DFT results

VMnB in No. 62 by r²SCAN => density 6.63 g/cm³, energy above competing phases 130 meV/atom, cohesive energy 5.18 eV/atom, states at Fermi level 0.71 per eV per atom
CrRhO3 in No. 161 by GGA-PBE => density 6.52 g/cm³, energy above competing phases 67 meV/atom, cohesive energy 5.16 eV/atom